Computed values

We ran WC on the (100) surface of CaNi2Ga2 [P4/nmm] (6.2 Å film) and found that its density of states within about 0.2 eV of the Fermi level is 0.558 states/eV per atom.
We ran r2SCAN+D3(BJ) on the (010) facet of Sc6Se5S [C2/m, monoclinic] (5.7 Å film) and found that its density of states within about 0.2 eV of the Fermi level is 0.580 states/eV per atom.
We ran HSE on the (101) facet of Sc2RuZn2 [I4/mmm, tetragonal] (12.6 Å film) (remark: doubtful) and found that its density of states within about 0.2 eV of the Fermi level is 0.313 states/eV per atom.
When the (11-20) facet of MnCo3 [P-6m2, hexagonal] (4.9 Å film) is calculated with GGA-PBEsol, the density of states within about 0.2 eV of the Fermi level is 1.358 states/eV per atom and the spin polarisation near the Fermi level is -26.86 %.
When the (11-20) facet of Hf4AuGeN2 [P-6m2, hexagonal] (6.4 Å film) is calculated with GGA-PBEsol (remark: doubtful), the density of states within about 0.2 eV of the Fermi level is 0.547 states/eV per atom.
When the (11-20) surface of Rh3Cu [R-3m] (4.0 Å film) is calculated with HSE, the density of states within about 0.2 eV of the Fermi level is 0.674 states/eV per atom.
When BaCuSn [P4/nmm] is calculated with BEEF-vdW, the density of states within about 0.2 eV of the Fermi level is 0.643 states/eV per atom.
When the (100) facet of SrPtZn [P4/nmm, tetragonal] (8.7 Å film) is calculated with GAM (remark: doubtful), the density of states within about 0.2 eV of the Fermi level is 0.473 states/eV per atom.
When Zr6PdTe2 [P-62m] is calculated with r²SCAN, the density of states within about 0.2 eV of the Fermi level is 0.508 states/eV per atom.
When the (110) facet of NaCl-type cerium monoxide (12.2 Å film) is calculated with r²SCAN, the density of states within about 0.2 eV of the Fermi level is 1.357 states/eV per atom.
We ran GGA-PBEsol on Zr2Ni4ZnAl [P-3m1, trigonal] and found that its density of states within about 0.2 eV of the Fermi level is 0.700 states/eV per atom.
When the (001) facet of Ca3Ir4Sn4 [I-43m, cubic] (8.0 Å film) is calculated with SG4, the density of states within about 0.2 eV of the Fermi level is 0.722 states/eV per atom.
We ran DFT-LDA on the (010) facet of Y6BiSe5 [C2/m, monoclinic] (18.4 Å film) and found that its density of states within about 0.2 eV of the Fermi level is 0.483 states/eV per atom.
When Au4In2Sb [R-3m, rhombohedral] is calculated with HSE12, the density of states within about 0.2 eV of the Fermi level is 0.345 states/eV per atom.
When the (001) facet of scandium digermanide [Cmcm, orthorhombic] (3.8 Å film) is calculated with GGA-PBEsol, the density of states within about 0.2 eV of the Fermi level is 0.253 states/eV per atom.
When the (10-10) facet of V2W7 [P-3m1, trigonal] (3.8 Å film) is calculated with HSE (remark: doubtful), the density of states within about 0.2 eV of the Fermi level is 0.731 states/eV per atom.
We ran HISS on half-Heusler MgPdSb and found that its density of states within about 0.2 eV of the Fermi level is 0.343 states/eV per atom and its mean Fermi velocity is 9.802 10⁵ m/s.
When the (010) surface of Sc6SeS5 [C2/m] (11.0 Å film) is calculated with GGA-PBEsol, the density of states within about 0.2 eV of the Fermi level is 0.421 states/eV per atom.
When the (11-20) facet of Hf3C2 [R-3m, rhombohedral] (6.5 Å film) is calculated with HSE, the density of states within about 0.2 eV of the Fermi level is 0.416 states/eV per atom.
When the (100) facet of Ni3Fe [P4/nmm, tetragonal] (7.3 Å film) is calculated with r²SCAN, the density of states within about 0.2 eV of the Fermi level is 0.855 states/eV per atom, the spin polarisation near the Fermi level is -61.53 % and the largest spin moment on one atom is 3.111 μB.
We ran vdW-DF3-opt2 on the (101) facet of CuAl5 [P4/mmm, tetragonal] (13.6 Å film) (remark: doubtful) and found that its density of states within about 0.2 eV of the Fermi level is 0.341 states/eV per atom.
When IrAl6Si2 [P-62m] is calculated with r2SCAN+SOC, the density of states within about 0.2 eV of the Fermi level is 0.183 states/eV per atom.
When AuInBi [P3m1] is calculated with GGA-PBEsol (remark: doubtful), the density of states within about 0.2 eV of the Fermi level is 0.402 states/eV per atom.
We ran BEEF-vdW on the (101) facet of CaCo2Sn2 [I4/mmm, tetragonal] (3.9 Å film) and found that its density of states within about 0.2 eV of the Fermi level is 1.119 states/eV per atom, its spin polarisation near the Fermi level is -25.41 % and its largest spin moment on one atom is 1.229 μB.
When a 2D form of Cu2STe [P4mm, tetragonal] (3 layers) is calculated with DFT-LDA, the density of states within about 0.2 eV of the Fermi level is 0.674 states/eV per atom.
When a film with its surfaces parallel to the (100) planes of LaAu3Al3 (about 9 Å thick (on the ordered crystal's own axes), with Tl for the outermost Al) is calculated with HSE, the density of states within about 0.2 eV of the Fermi level is 0.470 states/eV per atom.
When the (010) facet of NbPtSi [Pnma, orthorhombic] (7.6 Å film) is calculated with HSE, the density of states within about 0.2 eV of the Fermi level is 0.646 states/eV per atom.
We ran GGA-PBEsol on the (100) facet of CeFe2P2 [I4/mmm, tetragonal] (7.6 Å film) and found that its density of states within about 0.2 eV of the Fermi level is 1.109 states/eV per atom.
When a film with its surfaces parallel to the (0001) planes of Au8AgZn6 (about 11 Å thick (on the ordered crystal's own axes), with Ni for the outermost Au) is calculated with r²SCAN, the density of states within about 0.2 eV of the Fermi level is 0.458 states/eV per atom.
When TiRh2Sn [I4/mmm] is calculated with r2SCAN+SOC, the density of states within about 0.2 eV of the Fermi level is 0.500 states/eV per atom and the mean Fermi velocity is 2.473 10⁵ m/s.
When the (11-20) facet of Zr2NiAsP [P63/mmc, hexagonal] (7.6 Å film) is calculated with HSE, the density of states within about 0.2 eV of the Fermi level is 0.443 states/eV per atom.
We ran r2SCAN+rVV10 on the (110) facet of VMo [Pm-3m, cubic] (12.9 Å film) and found that its density of states within about 0.2 eV of the Fermi level is 0.850 states/eV per atom.